Computed values

amorphous oxide with a metal composition of In:Ga:Zn = 1:3:2, Ga atom (bonded to 4 O; 3.62 Å from the defect) at an O vacancy (charge +2; the missing O was bonded to 1 Ga and 2 Zn; nearest metals Zn at 2.4 Å, Zn at 2.6 Å, Ga at 2.8 Å, Ga at 3.4 Å and Ga at 3.4 Å); LAK on r2SCAN geometries (remark: such values missed their lab check; a learned potential made the glass); quadrupole interaction constant C_Q of the ⁷¹Ga nucleus: -15.2 MHz
amorphous InGaZnO4, Ga atom (bonded to 5 O; 3.47 Å from the defect) at an O vacancy (charge +2; the missing O was bonded to 1 In, 2 Ga and 1 Zn; nearest metals Ga at 2.2 Å, Ga at 2.2 Å, In at 2.3 Å, Zn at 2.7 Å and In at 3.3 Å); HSE06 on r2SCAN geometries (remark: such values missed their lab check; a learned potential made the glass; the sign means little, as η is near 1); quadrupole interaction constant C_Q of the ⁷¹Ga nucleus: 9.5 MHz
a-InGaO (In:Ga = 3:1), Ga atom (bonded to 5 O at 1.89 to 2.24 Å), defect-free, quenched sample 2; HSE06 on r2SCAN geometries (remark: such values missed their lab check; a learned potential made the glass); quadrupole interaction constant C_Q of the ⁷¹Ga nucleus: -15.0 MHz
amorphous Ga2O3, Ga atom (bonded to 4 O; 3.80 Å from the defect) at interstitial H (charge +1; as a hydroxyl; nearest metals Ga at 2.3 Å, Ga at 2.3 Å, Ga at 2.8 Å, Ga at 2.8 Å and Ga at 3.2 Å); r2SCAN meta-GGA (remark: such values missed their lab check; a learned potential made the glass); quadrupole interaction constant C_Q of the ⁷¹Ga nucleus: 19.9 MHz; electric-field-gradient (EFG) asymmetry η: 0.88
amorphous In-Ga-Zn oxide (In:Ga:Zn = 3:1:1), Ga atom (bonded to 4 O; 3.53 Å from the defect) at an O vacancy holding one H (charge -1; as H on metal; the missing O was bonded to 3 In; nearest metals In at 1.8 Å, In at 1.9 Å, In at 2.1 Å, Ga at 3.5 Å and In at 3.7 Å); r2SCAN meta-GGA (remark: such values missed their lab check; a learned potential made the glass; it may ionize in a larger cell; metals trap two of the electrons, and in HSE06 such forms are almost never as stable as charge +1); quadrupole interaction constant C_Q of the ⁷¹Ga nucleus: -21.9 MHz; electric-field-gradient (EFG) asymmetry η: 0.36
amorphous oxide with a metal composition of In:Ga:Zn = 1:4:1, Ga atom (bonded to 4 O; 3.96 Å from the defect) at an O vacancy (charge 0; the missing O was bonded to 3 Ga; nearest metals Ga at 1.6 Å, Ga at 1.7 Å, Ga at 2.4 Å, Ga at 2.8 Å and Ga at 3.2 Å); r2SCAN meta-GGA (remark: such values missed their lab check; a learned potential made the glass); quadrupole interaction constant C_Q of the ⁷¹Ga nucleus: 23.2 MHz; electric-field-gradient (EFG) asymmetry η: 0.55
a-GaZnO (Ga:Zn = 1:2), Ga atom (neighbours O at 1.92, 1.93, 1.95 and 1.97 Å; H at 1.68 Å; nearest metal Zn at 2.96 Å; 1.68 Å from the defect) at an O vacancy holding one H (charge +1; as H on metal; the missing O was bonded to 1 Ga and 3 Zn; nearest metals Ga at 1.8 Å, Zn at 1.9 Å, Zn at 2.4 Å, Zn at 3.0 Å and Zn at 3.2 Å); LAK on r2SCAN geometries (remark: such values missed their lab check; a learned potential made the glass); quadrupole interaction constant C_Q of the ⁷¹Ga nucleus: 16.1 MHz; electric-field-gradient (EFG) asymmetry η: 0.72
a-GaZnO (Ga:Zn = 5:1), Ga atom (bonded to 5 O at 1.84 to 2.11 Å), defect-free, quenched sample 1; r2SCAN meta-GGA (remark: such values missed their lab check; a learned potential made the glass); quadrupole interaction constant C_Q of the ⁷¹Ga nucleus: 13.5 MHz; electric-field-gradient (EFG) asymmetry η: 0.79
amorphous In-Ga-Zn oxide (In:Ga:Zn = 1:2:1), Ga atom (bonded to 5 O at 1.86 to 2.01 Å), defect-free, quenched sample 3; r2SCAN with semicore states (remark: such values missed their lab check; a learned potential made the glass); quadrupole interaction constant C_Q of the ⁷¹Ga nucleus: 8.5 MHz
amorphous Ga-Zn oxide (Ga:Zn = 2:1), Ga atom (bonded to 4 O; 3.04 Å from the defect) at an O vacancy holding one H (charge -1; as H on metal; the missing O was bonded to 2 Ga and 1 Zn; nearest metals Ga at 1.3 Å, Ga at 2.0 Å, Zn at 2.1 Å, Ga at 3.1 Å and Ga at 3.3 Å); HSE06 on r2SCAN geometries (remark: such values missed their lab check; a learned potential made the glass; metals trap two of the electrons, and in HSE06 such forms are almost never as stable as charge +1); quadrupole interaction constant C_Q of the ⁷¹Ga nucleus: -14.9 MHz
amorphous oxide with a metal composition of In:Ga:Zn = 2:2:1, Ga atom (bonded to 5 O; 3.00 Å from the defect) at interstitial H (charge -1; as H on metal; nearest metals Ga at 1.7 Å, Zn at 1.8 Å, Zn at 2.7 Å, Ga at 3.0 Å and Ga at 3.1 Å); LAK on r2SCAN geometries (remark: such values missed their lab check; a learned potential made the glass; usually not the lowest form at this charge; the sign means little, as η is near 1); quadrupole interaction constant C_Q of the ⁷¹Ga nucleus: 14.4 MHz